| Formula | Space group | Case | Theory | Remark | Result |
|---|---|---|---|---|---|
| YRu2AsP | Fmm2 | - | PBEsol+DMFT | - | largest lasting moment of a d shell in the paramagnet 0.068 μB; largest instantaneous moment of a d shell 1.445 μB; mass enhancement of the quasiparticles 1.077 |
| WMoGe2Si2 | P4/mmm | (110) surface, 4.6 Å film | PBEsol+DMFT | - | largest lasting moment of a d shell in the paramagnet 0.205 μB; largest instantaneous moment of a d shell 1.806 μB; mass enhancement of the quasiparticles 1.070 |
| HfMn4In | F-43m | Ti substituting for Hf, 1 in 4 | PBEsol+DMFT | - | largest lasting moment of a d shell in the paramagnet 2.909 μB; largest instantaneous moment of a d shell 3.275 μB |
| CsCrTe2 | R3m, no. 160 | neutral Cr-on-Te antisite defect (site 1 of 2), 28-atom cell | PBEsol+DMFT | - | largest lasting moment of a d shell in the paramagnet 4.640 μB; largest instantaneous moment of a d shell 4.684 μB |
| MgZn2O3 | Amm2, no. 38 | Fe dopant on a Zn site (site 3 of 4), 1 in 8 | PBEsol+DMFT | - | largest lasting moment of a d shell in the paramagnet 3.843 μB; largest instantaneous moment of a d shell 3.863 μB |
| MgMoF5 | C2/c, no. 15 | - | PBEsol+DMFT | not the ground state | largest lasting moment of a d shell in the paramagnet 2.872 μB; largest instantaneous moment of a d shell 2.966 μB |
| TiMnIrSn | F-43m | - | PBEsol+DMFT | - | largest lasting moment of a d shell in the paramagnet 0.309 μB; largest instantaneous moment of a d shell 1.883 μB |
| Fe3Co2 | P4/mmm, no. 123 | - | PBEsol+DMFT | - | largest lasting moment of a d shell in the paramagnet 2.393 μB; largest instantaneous moment of a d shell 2.670 μB |
| MgCd3Zn2O6 | Cm, no. 8 | Mn dopant on a Zn site (site 1 of 2), 1 in 4 | PBEsol+DMFT | - | largest lasting moment of a d shell in the paramagnet 4.803 μB; largest instantaneous moment of a d shell 4.822 μB |
| TaAl2 | Pnma | Mn substituting for Ta, 1 in 8 | PBEsol+DMFT | - | largest lasting moment of a d shell in the paramagnet 2.733 μB; largest instantaneous moment of a d shell 3.051 μB |
| Ti6Ga2Se | Fm-3m | - | PBEsol+DMFT | - | largest lasting moment of a d shell in the paramagnet 0.105 μB; largest instantaneous moment of a d shell 1.646 μB |
| RhCr3S6 | R-3, no. 148 | Zn dopant on a Cr site (site 2 of 2), 1 in 9 | PBEsol+DMFT | - | largest lasting moment of a d shell in the paramagnet 2.914 μB; largest instantaneous moment of a d shell 3.185 μB |
| Co3NiCu3 | Fmm2, no. 42 | - | PBEsol+DMFT | - | largest lasting moment of a d shell in the paramagnet 1.093 μB; largest instantaneous moment of a d shell 1.665 μB; mass enhancement of the quasiparticles 2.561 |
| (001)-oriented MnAlSi surface | P4/nmm, no. 129 | 17.1 Å film | PBEsol+DMFT | - | largest lasting moment of a d shell in the paramagnet 1.493 μB; largest instantaneous moment of a d shell 2.325 μB; mass enhancement of the quasiparticles 3.114 |
| CaPdNiP2 | - | (100) film, about 8 Å thick | PBEsol+DMFT | - | largest lasting moment of a d shell in the paramagnet 0.087 μB; largest instantaneous moment of a d shell 0.973 μB; mass enhancement of the quasiparticles 1.202 |
| CsFe2Se3 | Cmcm | (110) surface, 7.4 Å film | PBEsol+DMFT | - | largest lasting moment of a d shell in the paramagnet 1.026 μB; largest instantaneous moment of a d shell 2.053 μB; mass enhancement of the quasiparticles 2.537 |
| Fe4CoNi2 | Fmm2 | - | PBEsol+DMFT | - | largest lasting moment of a d shell in the paramagnet 2.215 μB; largest instantaneous moment of a d shell 2.572 μB |
| Heusler TiCo2Al | Fm-3m | - | PBEsol+DMFT | - | largest lasting moment of a d shell in the paramagnet 0.352 μB; largest instantaneous moment of a d shell 1.582 μB |
| MgFe2Pd9 | P4/mmm | neutral Pd vacancy (site 1 of 4), 48-atom cell | PBEsol+DMFT | - | largest lasting moment of a d shell in the paramagnet 2.985 μB; largest instantaneous moment of a d shell 3.091 μB |
| (001)-oriented Co5Ni2 surface | C2/m, no. 12 | 10.8 Å film | PBEsol+DMFT | - | largest lasting moment of a d shell in the paramagnet 1.713 μB; largest instantaneous moment of a d shell 1.907 μB |
| Ag3MnF7 | Cm | (010) surface, 10.6 Å film | PBEsol+DMFT | - | largest lasting moment of a d shell in the paramagnet 2.958 μB; largest instantaneous moment of a d shell 3.080 μB |
| Ni3GaTe2 | P63/mmc | sheet, 1 layer | PBEsol+DMFT | - | largest lasting moment of a d shell in the paramagnet 0.086 μB; largest instantaneous moment of a d shell 0.997 μB; mass enhancement of the quasiparticles 1.317 |
| Zr2MnPt9 | P4/mmm, no. 123 | neutral Pt-site vacancy (site 3 of 4), 24-atom cell | PBEsol+DMFT | - | largest lasting moment of a d shell in the paramagnet 4.087 μB; largest instantaneous moment of a d shell 4.163 μB |
| (001)-oriented Nb3WMo8 surface | Immm, no. 71 | 4.7 Å film | PBEsol+DMFT | - | largest lasting moment of a d shell in the paramagnet 0.389 μB; largest instantaneous moment of a d shell 1.879 μB; mass enhancement of the quasiparticles 1.229 |